Calculated properties

Crystal & Case & Functional & Remark & Initial-state O 1s core-level shift (CLS) from the mean O binding energy in the defect-free film [eV] & O 1s BE shift (initial state only, same atom, defective minus pristine) [eV] \\
\hline
amorphous InGaZnO4 of low density (4.75 g/cm³) & O atom (bonded to 2 Ga and 1 Zn; 3.15 Å from the defect) at interstitial H (charge +1; as a hydroxyl; nearest metals Ga at 2.4 Å, In at 2.7 Å, Ga at 3.3 Å, Zn at 3.5 Å and Ga at 3.7 Å) & r2SCAN & not checked against measurements; a learned potential made the glass; without the cell's charged background, about 0.2 eV higher per unit of positive charge; with the core hole its sign may differ & 0.19 & -0.05 \\